Simulation summary

Within RPBE + transition-state theory with r²SCAN vibrations, calcium–silicon divacancy in CaSi2 (space group #166) (remark: the same calculation in r2SCAN missed its lab check on diffusion in compounds; the path runs obliquely to this direction) is found to have a base-10 logarithm of the point-defect diffusivity (cm²/s) at 300 °C for migration within the basal plane of -7.2.
An Ir vacancy defect in IrSi (space group #62) was studied in r²SCAN + transition-state theory with r²SCAN vibrations (remark: this method missed its lab check on diffusion in compounds; the perfect crystal would probably distort at 0 K; a lower path may exist; the crystal distorts easily, so it may depend on the cell), where its log10 D_d ∥ a (defect diffusivity in cm²/s, T = 300 °C) equals -27.8.
A native Re interstitial in ReAl6 (space group #63) was studied in RPBE + transition-state theory with r²SCAN vibrations (remark: the same calculation in r2SCAN missed its lab check on diffusion in compounds; a lower path may exist), where its log10 D_d ∥ b (defect diffusivity in cm²/s, T = 300 °C) equals -14.7.
the Si adatom on Si-terminated C11b WSi2(112) (top atoms shifted to the lowest form found in the cut's own cell) was studied in PBEsol + transition-state theory with r²SCAN vibrations (remark: the same calculation in r2SCAN missed its lab check on pure metals' adatoms; this form of the face wouldn't be stable in equilibrium), where its log10 of the defect diffusivity perpendicular to [11-1] in cm²/s at 300 °C equals -7.1.